Computed values

Ir(111), with a quarter layer of O in fcc hollows (2×2), C atom (in C7H9Ru; bonded to 3 H and C) of the adsorbed product of the step Ru(EtCp)2 → Ru(EtCp)* + EtCp*, coverage 0.98 per nm² by r²SCAN ΔSCF on r²SCAN+rVV10 geometries (remark: its lab check passed, but had no case like this; the product may have lower forms) -> C 1s BE (vs. EF, one-point calibration to experiment) 284.68 eV
amorphous Ga-Zn-O with Ga:Zn = 1:1, Ga atom (bonded to 4 O at 1.81 to 1.89 Å), defect-free, melt-quenched sample 4 by HSE06 on r²SCAN geometries (remark: such values missed their lab check; a learned potential made the glass) -> C_Q(⁷¹Ga) 17.4 MHz
β-Si3N4(0001) surface with 6.0 NH2 groups and 6.0 NH groups per nm², etch step (*N)2(*NH)SiH + HF(g) + H2O(g) → (*N)2SiHF···*NH2 + H2O(g) (HF adding across the Si-N back bond (to *NH), with H2O as the proton's relay), A_cell = 1.50 nm² by RPBE//r²SCAN+rVV10 (remark: not checked against measurements) -> co-adsorption energy of the two reactant molecules (negative if bound) -0.65 eV
GaN (gallium(III) nitride), V_Ga-Be_Ga, net magnetization 1 μB (q = +1), 0 μB (q = 0), metastable geometry for q = 0 by r²SCAN (remark: the same atoms are lower as another defect; a lower electronic state was found; from an extrapolated curve; such barriers missed their lab check, and real ones can be far lower) -> classical thermal barrier for hole capture from the 1D configuration-coordinate model, starting charge state 0 0.22 eV
Si-doped Σ19(331)[1-10] symmetric tilt GB of fcc Al, areal solute density 1/0.87 nm⁻² by PBEsol (remark: only its sign in r2SCAN was checked against measurements) -> change in Griffith work of interfacial separation per solute atom (Rice-Wang, negative if embrittling), solute at the energetically preferred site on either fracture surface -0.09 eV
decomposition of SiBrN(CH3)2* into SiN(CH3)2* and Br* over Si/Ti-terminated TiSi2(131) in the C54 phase (lattice constants ordered a < b < c) by optB88-vdW//rev-vdW-DF2 (remark: the same calculation in rev-vdW-DF2 missed its lab check; a pose with a barely broken bond is lower; an earlier saddle may be higher) -> transition-state energy relative to the adsorbed reactant 0.24 eV
InP (indium(III) phosphide), V_In-S_P, lowest-energy structure taken separately for each charge by DD-r²SCAN -> charge-state -2 relaxation volume, Fermi level pinned to the valence band edge -18.3 Å3, relaxation volume ΔV_rel of the -2 charge state, Fermi energy at the conduction band edge -46.4 Å3, dΔE_f/dε for (001) in-plane biaxial strain (positive in tension), q = -2, εF = 0 at the VBM 74 meV/%, dE_f/dε for uniaxial stress ∥ [110] (ε > 0 in tension, q = -2, EF = E_VBM, min. over orientations) 33 meV/%, max. dE_f/dε over orientations (uniaxial stress ∥ [110], tensile ε > 0, q = -2, EF = E_VBM) 41 meV/%
one additional H atom incorporated in an amorphous Ru72B28 matrix, single cell, most stable site, neighbours Ru 1.88, 1.91, 1.91, 1.97, 2.29 Å by r²SCAN (remark: a learned potential made the glass) -> H Bader charge -0.19 e, est. partial vol. of H 2.0 Å3, greatest distance moved by a host atom (one of the ruthenium atoms) 0.18 angstrom